Simulation summary

At the r²SCAN with spin–orbit coupling level, α-sodium vanadium trioxide shows a spin splitting of the valence band of 0.00 meV, a valence-band spin-splitting strength αv of 0.00 eV Å, a conduction-band spin splitting of 0.00 meV and a CB spin-splitting coefficient α of 0.00 eV Å.